Formula	Case	Functional	Remark	C 1s core ionization energy (relative to the vacuum level of the surface with no adsorbate, calibrated using one experimental peak) [eV]
dried amorphous SiO2, with strained, exposed Si and 1.4 free OH per nm²	C atom (bonded to 2 H and 2 C; C-C 1.52 to 1.53 Å) of intact adsorbed BuOH, coverage 0.69 per nm²	r2SCAN ΔSCF on r2SCAN+rVV10 geometries	its lab check passed, but had no case like this; one small patch, and a learned potential made the glass; the surface is metastable, as it has a lower form	290.77